formula & symmetry & theory & VRH shear modulus G [GPa] & Hill Young's modulus E$_H$ [GPa] & formation energy referenced to the Fm$\bar{3}$m phases of MgO and CdO [meV atom⁻¹] & Voigt-Reuss-Hill Poisson ratio ν$_{VRH}$ & v$_L$ (polycrystal) [km s⁻¹] & shear sound speed (polycrystalline) [km s⁻¹] \\
\hline
tetragonal ordered Mg$_{0.5}$Cd$_{0.5}$O & No. 123 & GGA-PBEsol & 70.46 & 182.8 & 137.6 & 0.298 & 6.361 & 3.415 \\